DFT results

Compound & Case & Functional & Remark & Result \\
\hline
InGaZnO4 (R3m) with As on 11.1% of the Ga sites (1.4×10²¹ cm⁻³) & crystal with Ga and Zn in separate layers, periodic array of neutral dopants, at the undoped r2SCAN lattice, site symmetry m, no spin-orbit coupling & LAK on r2SCAN geometries & not checked against measurements; another form is close in energy, and other methods may prefer it & average energy of the As p-derived conduction-band level, referenced to the valence band maximum 4.64 eV; bottom of the As p level in the conduction band (above the valence band edge) 4.44 eV; top of the arsenic p level in the conduction band, referenced to the valence band top 4.95 eV; filling of the As p level in the conduction band 0.0 %; share on As of the As p level in the conduction band 34 % \\
reaction 28/5 CuAl(s) + [CuCl]4(g) → 16/15 Cu9Al4(s) + 4/3 AlCl3(s) & - & optB88-vdW//rev-vdW-DF2 & this method missed its lab check, putting depositions too far uphill & reaction energy without zero-point or thermal corrections -6.84 eV; Gibbs free energy of reaction at 200 °C and 1 bar partial pressure of each gas -5.56 eV; Gibbs free energy of reaction at 300 °C and 1 bar partial pressure of each gas -5.31 eV; Gibbs free energy of reaction at 400 °C and 1 bar partial pressure of each gas -5.07 eV \\
non-crystalline In–Ga–Zn oxide with [In]:[Ga]:[Zn] = 10:1:1 & O atom (bonded to 4 In; 3.53 Å from the defect) at interstitial H (charge +1; as a hydroxyl; nearest metals In at 2.6 Å, Ga at 2.7 Å, In at 2.7 Å, In at 3.3 Å and In at 3.4 Å) & HSE06 on r2SCAN geometries & such values missed their lab check; a learned potential made the glass; includes a lasting rearrangement of the glass & ¹⁷O quadrupole coupling constant (C_Q) -2.82 MHz \\
GaF3(01-12) at its fivefold site & reaction Ga(acnac)3* → Ga vacancy + Ga(acnac)3(g) (acnac = 4-iminopent-2-en-2-olate) at a top Ga atom (originally bonded to 5 F), 2.01 nm² cell & rev-vdW-DF2//r2SCAN+rVV10 & not checked against measurements; a state may be metastable & etch product desorption energy 3.67 eV \\
single Pb adatom on clean GaN(101̄0) & - & r2SCAN+rVV10 & - & adatom–N bond length (shortest) at the lowest-barrier diffusion transition state 2.31 Å; z_TS − z_top(clean) for the lowest-barrier hop 1.88 Å; Bader charge at the saddle point of the lowest-barrier hop 0.54 e; absolute Hirshfeld spin moment of the adatom at the saddle point of the easiest hop 0.01 Bohr magnetons \\
V_O with 2 added H near the m-HfO₂(001)/a-SiO₂ interface & 5.9 Å into the monoclinic HfO2 from interface 1 & HISS & one site in one model; a metastable level in HSE06; its depth differs with its charge; the same calculation in HSE06 missed its lab check & trap energy above the monoclinic HfO₂ valence band, +2/+1 transition 5.87 eV; trap energy above the monoclinic HfO₂ valence band, +1/0 transition 3.69 eV; trap energy above the monoclinic HfO₂ valence band, 0/-1 transition 6.16 eV; trap energy above the monoclinic HfO₂ valence band, -1/-2 transition 5.85 eV; trap energy above the monoclinic HfO₂ valence band, -2/-3 transition 6.32 eV \\
AbC BcA-stacked parallel MgBr₂-on-ZrSe₂ heterobilayer & sites lettered from the bottom, anions in capitals, strained to a common lattice & DFT-LDA & not checked against measurements & absolute VBM position (referenced to the vacuum above) -5.614 eV; conduction band edge with respect to the vacuum level above the slab -5.316 eV \\
non-crystalline In–Ga–Zn oxide with [In]:[Ga]:[Zn] = 2:3:1 & 102 O atoms, defect-free, quenched sample 4 & r²SCAN & not checked against measurements; a learned potential made the glass & average initial-state chemical shift in O 1s binding energy for the 3 atoms coordinated to 2 In and 1 Zn, with respect to the mean over all oxygen atoms -0.23 eV; average initial-state chemical shift in O 1s binding energy for the 3 atoms coordinated to 3 In and 1 Ga, with respect to the mean over all oxygen atoms -0.20 eV; average initial-state chemical shift in O 1s binding energy for the 3 atoms coordinated to 3 In and 1 Zn, with respect to the mean over all oxygen atoms 0.18 eV; average initial-state chemical shift in O 1s binding energy for the 22 atoms coordinated to 1 In and 2 Ga, with respect to the mean over all oxygen atoms 0.04 eV; average initial-state O 1s binding energy shift of the 4 atoms coordinated by 1 In, 2 Ga and 1 Zn relative to the overall O average 0.37 eV; average initial-state O 1s binding energy shift of the 6 atoms coordinated by 1 In, 1 Ga and 1 Zn relative to the overall O average -0.25 eV \\